Computed values

Formula, System, Method, Remark, Result
atomic phosphorus adsorbed on the scandium-terminated (010) surface of ScSi, "axes c < a < b, 1.7 P atoms/nm², most stable site", r²SCAN+rVV10 on rescaled rev-vdW-DF2 geometries, the same calculation in rev-vdW-DF2 missed its lab check on pure metals, "adsorption energy (P taken from gaseous PH3 minus 3/2 H2, negative if exothermic) -2.01 eV"
atomic fluorine adsorbed on the silicon-terminated (021) surface of ZrSi2, "axes c < a < b, 1.6 F atoms/nm², most stable site", BEEF-vdW on rescaled rev-vdW-DF2 geometries, the same calculation in rev-vdW-DF2 missed its lab check on pure metals, "adsorption energy (F taken from gaseous HF minus ½ H2, negative if exothermic) -1.39 eV"
clean InSb(110), "reaction GaCl(g) → GaCl* (adsorption of a growth species), 1.80 nm² cell", rev-vdW-DF2//r²SCAN+rVV10, not checked against measurements, adsorption energy (negative if bound) -1.03 eV
one Xe atom on free-standing monolayer h-BN with a triangular 16-atom hole (ten B and six N) whose 12 rim atoms are replaced by O, "relaxed defect asymmetric between its two sides, one designated the upper", r²SCAN+rVV10, r2SCAN+rVV10 missed its lab check on the few such cases measured, "adsorption energy (in its physisorption well on the upper side, negative if bound) -0.138 eV"
clean InN(0001)-2×2 with In adatoms, "reaction GaH(g) → GaH* (adsorption of a growth species), 1.30 nm² cell", rev-vdW-DF2//r²SCAN+rVV10, not checked against measurements; its electronic state is in doubt, adsorption energy (negative if bound) -2.39 eV
P_ad on CoSi2(110) (mixed Co/Si termination), "most favorable site, 1.2 P atoms nm⁻²", rev-vdW-DF2, this method missed its lab check on pure metals, "adsorption energy (P taken from gaseous PH3 minus 3/2 H2, negative if exothermic) -0.99 eV"
β phase of the clean GaAs(001)-c(4×4) surface, "reaction Sb2(g) → Sb2* (adsorption of a growth species), periodic surface cell, 1.28 nm²", rev-vdW-DF2//r²SCAN+rVV10, not checked against measurements; a bond of the slab itself opens; includes a rearrangement of the surface, adsorption energy (negative if bound) -1.70 eV
atomic B adsorbed on ferromagnetic Ni(111), "most favorable site, 2.1 B atoms nm⁻²", r²SCAN+rVV10 on rescaled rev-vdW-DF2 geometries, the same calculation in rev-vdW-DF2 missed its lab check on pure metals, "adsorption energy (B taken from gaseous BH3 minus 3/2 H2, negative if exothermic) -0.40 eV"
"one H2 molecule on free-standing monolayer h-BN, 13-atom hole (three rings about one B), 9 rim atoms each with one H", -, HSE06-D3(BJ) on r²SCAN+rVV10 geometries, r2SCAN+rVV10 missed its lab check on the few such cases measured, "adsorption energy (in its physisorption well, negative if bound) -0.096 eV"
atomic fluorine adsorbed on the aluminum-terminated (100) surface of NiAl, "most favorable site, 1.5 F atoms nm⁻²", r²SCAN+rVV10 on rescaled rev-vdW-DF2 geometries, the same calculation in rev-vdW-DF2 missed its lab check on pure metals; the clean slab may be magnetic, "adsorption energy (F taken from gaseous HF minus ½ H2, negative if exothermic) -2.39 eV"
atomic Cl on the Si-terminated hexagonal MoSi2(10-11) surface, "1.4 Cl atoms/nm², most stable site", rev-vdW-DF2, this method missed its lab check on pure metals, "adsorption energy (Cl taken from gaseous HCl minus ½ H2, negative if exothermic) -1.31 eV"
bare InAs(110) surface, "reaction GaCH3(g) → GaCH3* (adsorption of a growth species), periodic surface cell, 1.57 nm²", r²SCAN+rVV10, not checked against measurements, adsorption energy (negative if bound) -1.72 eV
atomic F adsorbed on ferromagnetic Co(0001), "most favorable site, 2.1 F atoms nm⁻²", r²SCAN+rVV10 on rescaled rev-vdW-DF2 geometries, the same calculation in rev-vdW-DF2 missed its lab check on pure metals, "adsorption energy (F taken from gaseous HF minus ½ H2, negative if exothermic) -0.91 eV"
atomic B on the Si-terminated C49-TiSi2(021) surface, "axes a < c < b, 1.2 B atoms/nm², most stable site", RPBE on rescaled rev-vdW-DF2 geometries, the same calculation in rev-vdW-DF2 missed its lab check on pure metals; the real surface would probably be partly covered by its own adatoms, "adsorption energy (B taken from gaseous BH3 minus 3/2 H2, negative if exothermic) -0.54 eV"
one He atom on free-standing monolayer 1H-MoS2 with a vacancy of one Mo and all its six S neighbours, -, HSE06-D3(BJ) on r²SCAN+rVV10 geometries, r2SCAN+rVV10 missed its lab check on the few such cases measured, "adsorption energy (in its physisorption well, negative if bound) -0.023 eV"
B_ad on the (100) face of W, "most favorable site, 1.2 B atoms nm⁻²", rev-vdW-DF2, this method missed its lab check on pure metals, "adsorption energy (B taken from gaseous BH3 minus 3/2 H2, negative if exothermic) -2.49 eV"
atomic F on the Cu(110) surface, "1.8 F atoms/nm², most stable site", rev-vdW-DF2, "this method missed its lab check on pure metals; has an imaginary mode, so a lower structure may lie near", "adsorption energy (F taken from gaseous HF minus ½ H2, negative if exothermic) -0.54 eV"
S_ad on the (10-11) face of Ru, "most favorable site, 1.5 S atoms nm⁻²", RPBE on rescaled rev-vdW-DF2 geometries, the same calculation in rev-vdW-DF2 missed its lab check on pure metals, "adsorption energy (S taken from gaseous H2S minus H2, negative if exothermic) -2.55 eV"